First-principles data

r2SCAN predicts that the (010) facet of PbO2 (lead dioxide) [#58] (12.5 Å thick film) has an ionization potential of 7.88 eV. BLYP gives a (11-20) film of SrGeF (about 8 Å thick (on the ordered crystal's own axes), with Pb for the outermost Ge) an ionization potential of 2.83 eV. HISS predicts that the Zn2CdSSe2(100) surface [#119] (6.0 Å thick film) has an ionization potential of 6.46 eV. TASK gives the MgBaS2(001) surface [#62] (20.7 Å thick film) an ionization potential of 5.97 eV. LDA gives the ZrMgN2(101) surface [#141] (16.0 Å thick film) an ionization potential of 4.47 eV. HISS gives a neutral Zr vacancy in a sheet of HfZrS2Te2 (36-atom cell) (remark: doubtful) an ionization potential of 6.24 eV. TASK gives a 2D form of Zr3S5Te an ionization potential of 6.37 eV. HSE06 gives the BiRuSb(010) surface [#14] (13.6 Å thick film) an ionization potential of 4.72 eV. PBEsol gives the TlLi2Cl3(010) surface [#71] (5.1 Å thick film) an ionization potential of 6.81 eV. PBEsol gives the Al3Ga2N5(010) surface [#12] (8.2 Å thick film) an ionization potential of 4.88 eV. HSE06 gives the GaSr2SbP(010) surface [#11] (4.4 Å thick film) an ionization potential of 3.54 eV. HSE06 predicts that Se substituting for Br in a sheet of Sc2O2ClBr (1 in 4) (remark: doubtful) has an ionization potential of 7.46 eV.